At the HSE06 hybrid DFT level, the Zr_Hf–O_i pair in monoclinic hafnium dioxide (charge +1, spin 1/2, about C1 symmetry, nucleus: Hf with 8 O at 2.06 to 2.58 Å, 2.58 Å from the atom with the most spin) (remark: this charge is never the stable one; the isotropic part lacks core polarization) shows a principal ¹⁷⁷Hf hyperfine value (smallest in size) of -4.47 MHz, a principal ¹⁷⁷Hf hyperfine value (middle in size) of -4.68 MHz and a principal ¹⁷⁷Hf hyperfine value (largest in size) of -5.14 MHz.
At the HSE06 hybrid DFT level, La on Hf's site next to Y on Hf's site in HfSiO4 (I41/amd) (charge 0, spin 1, about C1 symmetry, nucleus: Hf with 8 O at 2.03 to 2.29 Å, 2.09 Å from the atom with the most spin) (remark: the defect's images may have set the spin's place; the isotropic part lacks core polarization) shows a principal ¹⁷⁷Hf hyperfine value (smallest in size) of -8.42 MHz, a principal ¹⁷⁷Hf hyperfine value (middle in size) of -8.89 MHz and a principal ¹⁷⁷Hf hyperfine value (largest in size) of -9.55 MHz.